ωB97X-D3(BJ) gives gaseous AsH(OMe)⁻ (singlet, anion of: hydrido(methoxo)arsenic) a Hirshfeld charge on the As atom of -0.49 e, a Hirshfeld charge on the lone H on the central As of -0.11 e and a Hirshfeld charge on the methoxo ligand of -0.41 e. ωB97X-D3(BJ) predicts that gaseous As(SiMe3)Cl2⁻ (doublet, anion of: dichloro(trimethylsilyl)arsine) has a Hirshfeld charge on the As atom of -0.01 e, a Hirshfeld charge on the trimethylsilyl ligand of -0.19 e, a least positive Hirshfeld charge on one Cl atom of -0.41 e, a most positive Hirshfeld charge on one Cl atom of -0.40 e, a Hirshfeld spin population on the As atom of 0.77 and a Hirshfeld spin population on the trimethylsilyl ligand of 0.09. ωB97X-D3(BJ) gives gaseous AsH2(NHtBu)⁺ (doublet, cation of: (tert-butylamino)arsine) (remark: the ion is at best metastable) a Hirshfeld charge on the As atom of 0.42 e, a Hirshfeld charge on each lone H on the central As of 0.05 e, a Hirshfeld charge on the tert-butylamido ligand of 0.48 e, a Hirshfeld spin population on the As atom of 0.26, a Hirshfeld spin population on each lone H on the central As of 0.03 and a Hirshfeld spin population on the tert-butylamido ligand of 0.66. ωB97X-D3(BJ) predicts that gaseous AsH2(OiPr)⁺ (doublet, cation of: isopropoxyarsine) (remark: the ion is at best metastable) has a Hirshfeld charge on the As atom of 0.60 e, a Hirshfeld charge on each lone H on the central As of 0.08 e, a Hirshfeld charge on the isopropoxo ligand of 0.23 e, a Hirshfeld spin population on the As atom of 0.57, a Hirshfeld spin population on each lone H on the central As of 0.07 and a Hirshfeld spin population on the isopropoxo ligand of 0.30. ωB97X-D3(BJ) gives gaseous AsFCl2⁻ (doublet, anion of: dichlorofluoroarsine) a Hirshfeld charge on the As atom of 0.17 e, a Hirshfeld charge on the F atom of -0.23 e, a Hirshfeld charge on each Cl atom of -0.47 e, a Hirshfeld spin population on the As atom of 0.82, a Hirshfeld spin population on the F atom of 0.07 and a Hirshfeld spin population on each Cl atom of 0.06. ωB97X-D3(BJ) gives gaseous AsH2(OMe)⁺ (doublet, cation of: methoxyarsine) a Hirshfeld charge on the As atom of 0.65 e, a Hirshfeld charge on each lone H on the central As of 0.09 e, a Hirshfeld charge on the methoxo ligand of 0.16 e, a Hirshfeld spin population on the As atom of 0.59, a Hirshfeld spin population on each lone H on the central As of 0.07 and a Hirshfeld spin population on the methoxo ligand of 0.28. ωB97X-D3(BJ) gives gaseous As(NMe2)3⁺ (doublet, cation of: tris(dimethylamino)arsine) a Hirshfeld charge on the As atom of 0.50 e, a Hirshfeld charge on each dimethylamido ligand of 0.17 e, a Hirshfeld spin population on the As atom of 0.26 and a Hirshfeld spin population on each dimethylamido ligand of 0.24. ωB97X-D3(BJ) gives gaseous As(NH2) (name: amidoarsenic) (remark: a ground state's spin is unsure) a Hirshfeld charge on the As atom of 0.06 e, a Hirshfeld charge on the amido ligand of -0.06 e, a Hirshfeld spin population on the As atom of 1.76 and a Hirshfeld spin population on the amido ligand of 0.24. ωB97X-D3(BJ) gives gaseous AsO(OH)⁺ (doublet, cation of: hydroxooxoarsenic) a Hirshfeld charge on the As atom of 0.91 e, a Hirshfeld charge on the lone O on the central As of -0.01 e, a Hirshfeld charge on the hydroxo ligand of 0.10 e, a Hirshfeld spin population on the As atom of 0.04, a Hirshfeld spin population on the lone O on the central As of 0.90 and a Hirshfeld spin population on the hydroxo ligand of 0.07. ωB97X-D3(BJ) predicts that gaseous AsOF⁻ (doublet, anion of: fluorooxoarsenic) has a Hirshfeld charge on the As atom of -0.11 e, a Hirshfeld charge on the O atom of -0.54 e, a Hirshfeld charge on the F atom of -0.35 e, a Hirshfeld spin population on the As atom of 0.71, a Hirshfeld spin population on the O atom of 0.24 and a Hirshfeld spin population on the F atom of 0.04. ωB97X-D3(BJ) predicts that gaseous AsO⁻ (triplet, anion of: arsenic monoxide) has a Hirshfeld charge on the As atom of -0.47 e, a Hirshfeld charge on the O atom of -0.53 e, a Hirshfeld spin population on the As atom of 1.52 and a Hirshfeld spin population on the O atom of 0.48. ωB97X-D3(BJ) gives gaseous AsPhCl2⁻ (doublet, anion of: dichloro(phenyl)arsine) a Hirshfeld charge on the As atom of 0.14 e, a Hirshfeld charge on the phenyl ligand of -0.28 e, a Hirshfeld charge on each Cl atom of -0.43 e, a Hirshfeld spin population on the As atom of 0.78, a Hirshfeld spin population on the phenyl ligand of 0.11 and a Hirshfeld spin population on each Cl atom of 0.05. ωB97X-D3(BJ) gives gaseous AsI3⁻ (doublet, anion of: arsenic triiodide) a Hirshfeld charge on the As atom of 0.04 e, a least positive Hirshfeld charge on one I atom of -0.42 e, a most positive Hirshfeld charge on one I atom of -0.19 e, a Hirshfeld spin population on the As atom of 0.67, a lowest Hirshfeld spin population on one I atom of 0.08 and a highest Hirshfeld spin population on one I atom of 0.13. ωB97X-D3(BJ) predicts that gaseous AsFCl (name: chlorofluoroarsenic) has a Hirshfeld charge on the As atom of 0.33 e, a Hirshfeld charge on the F atom of -0.20 e, a Hirshfeld charge on the Cl atom of -0.12 e, a Hirshfeld spin population on the As atom of 0.82, a Hirshfeld spin population on the F atom of 0.07 and a Hirshfeld spin population on the Cl atom of 0.10. ωB97X-D3(BJ) predicts that gaseous AsFBr⁻ (singlet, anion of: bromofluoroarsenic) (remark: a ground state's spin is unsure) has a Hirshfeld charge on the As atom of -0.32 e, a Hirshfeld charge on the F atom of -0.31 e and a Hirshfeld charge on the Br atom of -0.37 e.